Simulation summary

Pd₂OF₂ [I4₁/amd, no. 141] was studied in HSE06, where its electronic permittivity equals 3.42, its refractive index equals 1.85, its birefringence equals 0.156, its reflectance below the gap equals 0.089 and its electronic polarisability equals 10.0 Å³ per formula unit.
Zn2GeTe4 [I-42m] was studied in HSE06, where its electronic permittivity equals 8.65, its refractive index equals 2.94, its birefringence equals 0.070, its reflectance below the gap equals 0.243 and its electronic polarisability equals 36.3 Å³ per formula unit.
CaAgVO4 [Pnma] was studied in HSE06, where its electronic permittivity equals 3.78, its refractive index equals 1.94, its birefringence equals 0.130, its reflectance below the gap equals 0.103 and its electronic polarisability equals 11.1 Å³ per formula unit.
SrO2 [C2/c] was studied in HSE06, where its electronic permittivity equals 2.91, its refractive index equals 1.71, its birefringence equals 0.128, its reflectance below the gap equals 0.068 and its electronic polarisability equals 4.18 Å³ per formula unit.
Within r2SCAN+U and PBEsol+U, CoSnO₃ [R3c, no. 161] is found to have an electronic permittivity of 5.24, an ionic permittivity of 7.68, a refractive index of 2.29, a birefringence of 0.080, a reflectance below the gap of 0.154 and an electronic polarisability of 7.89 Å³ per formula unit.
Within HSE06, Ba₄Ti₃O₁₀ [Fmm2, no. 42] is found to have an electronic permittivity of 4.61, a refractive index of 2.15, a birefringence of 0.053, a reflectance below the gap of 0.133 and an electronic polarisability of 31.0 Å³ per formula unit.
Within r2SCAN, PbCrO₄ [P2₁/c, no. 14] is found to have an electronic permittivity of 4.85, an ionic permittivity of 20.7, a refractive index of 2.20, a birefringence of 0.239, a reflectance below the gap of 0.141 and an electronic polarisability of 11.8 Å³ per formula unit. Measurements on it find a refractive index of 2.36 (crocoite, at 589 nm, single value) and a size of the birefringence of 0.37 (chrome yellow pigment).
Ba₄GeSiS₈ [Pmc2₁, no. 26] was studied in HSE06, where its electronic permittivity equals 4.72, its refractive index equals 2.17, its birefringence equals 0.078, its reflectance below the gap equals 0.137 and its electronic polarisability equals 48.8 Å³ per formula unit.
BiScS₃ [R3c, no. 161] was studied in HSE06, where its electronic permittivity equals 8.62, its refractive index equals 2.94, its birefringence equals 0.086, its reflectance below the gap equals 0.242 and its electronic polarisability equals 20.6 Å³ per formula unit.
Within r2SCAN and r2SCAN+rVV10, Bi6SnSe10 [R-3m] is found to have an electronic permittivity of 17.1, an ionic permittivity of 57.1, a refractive index of 4.13, a birefringence of 0.879, a reflectance below the gap of 0.372 and an electronic polarisability of 98.5 Å³ per formula unit.
Within HSE06, Tl(IO₃)₃ [R3̄, no. 148] is found to have an electronic permittivity of 4.02, a refractive index of 2.00, a birefringence of 0.170, a reflectance below the gap of 0.112 and an electronic polarisability of 23.6 Å³ per formula unit.
Within r2SCAN and r2SCAN+rVV10, MgZn₂Te₃ [Cc, no. 9] is found to have an electronic permittivity of 6.72, an ionic permittivity of 2.50, a refractive index of 2.59, a birefringence of 0.011, a reflectance below the gap of 0.196 and an electronic polarisability of 28.0 Å³ per formula unit.